First-principles data

As measured, Gd (P63/mmc) has a saturation magnetisation of 2.659 T (extrapolated to 0 K). When hcp Gd in P63/mmc, No. 194 is calculated with r2SCAN, the magnetisation is 2.73 T and the spin polarisation at Fermi level is 22 %. We ran r2SCAN on InAu5Ca4 in P4/mmm, No. 123 and found that its bulk modulus is 58 GPa. When MnTlCs2Br6 in Fm-3m, No. 225 is calculated with r²SCAN+U+rVV10, the electrons per atom (filled shells, Cs 5p) is 6.0, the band centre from the Fermi level (filled shells, Cs 5p) is -7.72 eV, the electrons per atom (filled shells, Tl 6s) is 1.6, the band centre from the Fermi level (filled shells, Tl 6s) is -4.60 eV, the electrons per atom (filled shells, Tl 6p) is 1.2 and the electrons per atom (filled shells, Mn 3d) is 5.2. We ran r2SCAN on Rb2PdI6O18 in R-3, No. 148 and found that its calculated least direct gap is 2.25 eV and its calculated band gap with spin-orbit coupling is 2.24 eV. When Ba4Sb3 in I-43d, No. 220 is calculated with r²SCAN+rVV10, the field gradient Vzz (Ba) is -5.68 ×10²¹ V/m², the field gradient's asymmetry (Ba) is 0.00, the quadrupole coupling size (Ba) is 32.4 MHz, the highest NQR line (Ba) is 16.2 MHz, the field gradient Vzz (Sb) is 2.17 ×10²¹ V/m² and the field gradient's asymmetry (Sb) is 0.00. We ran r2SCAN on Ir5RhNb2 in Pbam, No. 55 and found that its mean Bader charge (Nb) is 1.65 e, its mean Bader charge (Rh) is -0.32 e and its mean Bader charge (Ir) is -0.60 e. When Y2Ba2Ge4O13 in C2/c, No. 15 is calculated with r2SCAN, the r2SCAN gap without the coupling is 4.39 eV. When C6H2N2S2 in P-1, No. 2 is calculated with r2SCAN, the r2SCAN gap without the coupling is 2.28 eV. When Ni2MnY in R-3m, No. 166 is calculated with r2SCAN, the states at the Fermi level is 0.49 per eV per atom. When Cs2SrN12 in Cmcm, No. 63 is calculated with r2SCAN, the electron density of states mass is 4.0 m_e, the effective density of conduction states at 300 K is 2e+20 per cm³, the distance to the next conduction band is 0.11 eV, the hole mass is 17 m_e, the hole density of states mass is 11 m_e and the effective density of valence states at 300 K is 8.6e+20 per cm³. We ran r2SCAN on Pt5Pd2Sc in I4/mmm, No. 139 and found that its nearest neighbours (Pd–Pt) is 2.77 Å, its nearest neighbours (Pt–Pt) is 2.79 Å and its nearest neighbours (Sc–Pt) is 2.79 Å. We ran r2SCAN on Re2CaBa2N6 in C2/m, No. 12 and found that its mean electron mass is 1.10 electron masses.